DFT results

r2SCAN+rVV10 predicts that Cs2HfIBr5 [I4mm] has a band centre from the valence band top (filled shells, Br 4p) of -1.88 eV.
r2SCAN+rVV10 predicts that Cd₂TlCs₃Br₈ [P3̄m1] has a band centre from the valence band top (filled shells, Cd 4d) of -7.49 eV, an electrons per atom (filled shells, Br 4p) of 5.6 and a band centre from the valence band top (filled shells, Br 4p) of -1.56 eV.
r2SCAN+U predicts that PuAgLi₂Cl₆ [R3] has a band centre from the valence band top (filled shells, Cl 3p) of -2.86 eV.
r2SCAN+rVV10 gives Bi₂LuLiCs₂ [Ibam] a band centre from the valence band top (filled shells, Bi 6s) of -9.83 eV, an electrons per atom (filled shells, Bi 6p) of 4.4 and a band centre from the valence band top (filled shells, Bi 6p) of -1.18 eV.
r2SCAN+rVV10 gives ordered Cs₀.₅Li₀.₅NpSe₂ [Cmcm] a band centre from the valence band top (filled shells, Se 4p) of -2.86 eV.
r2SCAN+rVV10 predicts that SnSr₅Te₆ [C2/m] has a band centre from the valence band top (filled shells, Te 5p) of -1.44 eV.
r2SCAN meta-GGA predicts that Cr₃TlSe₅ [C2/m] has a band centre from the valence band top (filled shells, Se 4p) of -2.99 eV.
r2SCAN+rVV10 predicts that CeCa₂LiTe₄ [P2/m] has a band centre from the valence band top (filled shells, Te 5p) of -2.13 eV.